Simulation summary

ferroelectric Ta2Bi2SrO9; hybrid DFT (HSE06); n-type Fermi surface complexity factor Nv*K* from HSE06 2.2; HSE06 conduction-band effective mass in the light-mass direction 0.38 m_0; me* (HSE06, heaviest direction) 21.91 m_0; minimum vertical separation between the two lowest conduction bands near the CBM (HSE06) 0.03 eV; assured HSE06 conduction-band complexity factor 2.2; assured electron density-of-states effective mass (HSE06) 0.94 m_0
dolomite-type SrSn(BO3)2 (R-3); hybrid DFT (HSE06); n-type Fermi surface complexity factor Nv*K* from HSE06 1; HSE06 conduction-band effective mass in the light-mass direction 0.54 m_0; me* (HSE06, heaviest direction) 1.12 m_0; minimum vertical separation between the two lowest conduction bands near the CBM (HSE06) 2.6 eV; assured HSE06 conduction-band complexity factor 1; assured electron density-of-states effective mass (HSE06) 0.67 m_0
monoclinic Mg2TeO5 (#15); hybrid DFT (HSE06); n-type Fermi surface complexity factor Nv*K* from HSE06 1; HSE06 conduction-band effective mass in the light-mass direction 0.42 m_0; me* (HSE06, heaviest direction) 0.52 m_0; minimum vertical separation between the two lowest conduction bands near the CBM (HSE06) 2.08 eV; assured HSE06 conduction-band complexity factor 1; assured electron density-of-states effective mass (HSE06) 0.45 m_0
orthorhombic TiSc2O5 (#36); hybrid DFT (HSE06); n-type Fermi surface complexity factor Nv*K* from HSE06 3.3; HSE06 conduction-band effective mass in the light-mass direction 1.14 m_0; me* (HSE06, heaviest direction) 37.14 m_0; minimum vertical separation between the two lowest conduction bands near the CBM (HSE06) 0.00 eV; assured HSE06 conduction-band complexity factor 3.3; assured electron density-of-states effective mass (HSE06) 5.55 m_0
rhombohedral ordered Mg0.5Hg0.5O (#166); hybrid DFT (HSE06); n-type Fermi surface complexity factor Nv*K* from HSE06 9.2; HSE06 conduction-band effective mass in the light-mass direction 0.33 m_0; me* (HSE06, heaviest direction) 1.46 m_0; assured HSE06 conduction-band complexity factor 9.2; assured electron density-of-states effective mass (HSE06) 1.92 m_0; minimum direct CB1–CB2 splitting near the CBM (HSE06, up to 5 eV) 3.40 eV
Lu3SbO7 (Cmcm); hybrid DFT (HSE06); n-type Fermi surface complexity factor Nv*K* from HSE06 1; HSE06 conduction-band effective mass in the light-mass direction 0.44 m_0; me* (HSE06, heaviest direction) 0.47 m_0; minimum vertical separation between the two lowest conduction bands near the CBM (HSE06) 1.79 eV; assured HSE06 conduction-band complexity factor 1; assured electron density-of-states effective mass (HSE06) 0.44 m_0
monoclinic ordered In0.5Ga1.5O3 (#8); hybrid DFT (HSE06); n-type Fermi surface complexity factor Nv*K* from HSE06 1; HSE06 conduction-band effective mass in the light-mass direction 0.26 m_0; me* (HSE06, heaviest direction) 0.28 m_0; assured HSE06 conduction-band complexity factor 1; assured electron density-of-states effective mass (HSE06) 0.27 m_0; minimum direct CB1–CB2 splitting near the CBM (HSE06, up to 5 eV) 3.91 eV
rhombohedral WNb2Ba4O12 (#160); hybrid DFT (HSE06); n-type Fermi surface complexity factor Nv*K* from HSE06 1.1; HSE06 conduction-band effective mass in the light-mass direction 0.93 m_0; me* (HSE06, heaviest direction) 6.86 m_0; minimum vertical separation between the two lowest conduction bands near the CBM (HSE06) 0.12 eV; assured HSE06 conduction-band complexity factor 1.1; assured electron density-of-states effective mass (HSE06) 1.42 m_0